Calculated properties

Formula & Space group & Functional & Mean linear thermal expansion at 300 K [ppm/K] & Mean linear thermal expansion from 300 to 1000 K [ppm/K] & Fully quasi harmonic thermal expansion at 300 K [ppm/K] & Mean Gruneisen parameter at 300 K & Thermal pressure at 300 K [MPa/K] & Zero point swelling [% of volume] \\
\hline
N$_5$Ta$_4$ & I4/m, No. 87 & r2SCAN meta-GGA & 5.5 & 6.6 & 5.7 & 1.80 & 5.0 & 0.54 \\
CuAl2AsSe2 & I-4m2 & r2SCAN meta-GGA & 7.2 & 8.0 & 7.5 & 0.92 & 1.6 & 0.47 \\
BeCN$_2$ & I$\bar{4}$2d, No. 122 & r2SCAN meta-GGA & 5.9 & 8.2 & 6.0 & 0.64 & 1.5 & 1.26 \\
L12 AgCu$_3$ & - & r2SCAN meta-GGA & 16.9 & 17.5 & 19.1 & 2.30 & 7.1 & 0.56 \\